Simulation summary

formula	symmetry	case	method	remark	result
Ti8O13	#148	-	r2SCANh	-	net magnetic moment 0.00 μB per atom
Mo4Ni2C	Fd-3m	(111) surface	r²SCAN	-	adsorption energy of H by r2SCAN -0.86 eV
CaS3	#113	-	r²SCAN	-	bulk modulus 45 GPa
CsAs2Te4	#1	-	HSE06	-	calculated band gap 1.18 eV
Ag2CdSiSe4	#121	-	HSE06	-	calculated least direct gap 1.46 eV; calculated band gap with spin-orbit coupling 1.38 eV
Ta2V3Si3	Ibam	-	r²SCAN	-	volume 14.1 Å³ per atom
InS	#139	interstitial Mg atom	a hydrogen-like model (on r2SCAN's band mass)	a hydrogen-like estimate	defect's donor level, below the conduction-band bottom 0.00 eV; defect's deepest level, from the nearer band edge 0.00 eV
Ti2Ta3B6	Amm2	-	r²SCAN	-	net magnetic moment 0.00 μB per atom
CuGa3As2Te2	P-4m2	-	the study of doping limits (r2SCAN, against HSE06's band edges)	-	n-type doping limit below the conduction-band bottom 0.24 eV; p-type doping limit above the valence-band top -0.38 eV; lower doping limit -0.38 eV
HfTi2Sn	#63	-	r²SCAN	-	density 8.46 g/cm³; energy above competing phases -17 meV/atom; states at Fermi level 0.36 per eV per atom
MgCr2	#227	ISPIN = 1	r²SCAN	-	volume 13.9 Å³ per atom
Cd4TeSe2S (110)	#121	-	band alignment in G0W0 (on r2SCAN's bands)	-	ionisation energy by G0W0 6.71 eV; electron affinity by G0W0 at the most stable face 4.94 eV